Calculated properties

Task: estimate the r2SCAN meta-GGA result for Zr on Si's site at the perfect screw dislocation in cubic elemental silicon (Fd-3m, cubic) (Burgers vector 1/2⟨110⟩, line along ⟨110⟩, core structure: glide set, reconstructed with a double period, one defect per 15.4 Å of line).
Answer: distance between Zr and its closest neighboring atom at the core, charge 0 2.55 Å, q_Löwdin(Zr) at the dislocation core, defect charge q = 0 0.54 e, lowest-energy site to core center distance (q = 0) 1.0 Å and excess Voronoi volume, in the undecorated dislocation core, of the lowest-energy site for defect charge 0 4.5 %

Task: estimate the DFT (PBEsol) result for Zr on Al's site at the 1/2⟨110⟩ 60° dislocation in cubic aluminium (Fm-3m, cubic) (b = 1/2⟨110⟩, line direction ⟨110⟩, slip plane (111), defect spacing of 8.5 Å along the line).
Answer: distance between Zr and its closest neighboring atom in the bulk 2.85 Å and Löwdin charge of Zr in the bulk 0.06 e